HSE06 run on AuH2K3 in P21/m finished: computed smallest direct band-gap energy E_g,dir = 3.03 eV, computed E_gap with SO coupling = 2.86 eV, computed minimum direct band gap with spin-orbit coupling = 2.94 eV
r2SCAN+rVV10 run on AgBi2S5Y in Cmc21 finished: computed E_gap = 0.97 eV
r2SCAN run on AuZn8Ga2 in C2/m finished: D(E_F) with spin-orbit interaction = 0.25 per eV per atom
r2SCAN+rVV10 run on Ba2S6Se in P-1 finished: shear modulus μ = 12.0 GPa, Young modulus = 31.7 GPa, Poisson's coefficient ν = 0.32, density ρ = 3.66 g/cm³, B = 29.2 GPa, A_U = 0.62